Calculated properties

Ca4MgAg3 (P4/mmm), Li substituting for Ag (site 2 of 3), 1 in 12 / r2SCAN / density of states within about 0.4 eV of the Fermi level 0.710 states/eV per atom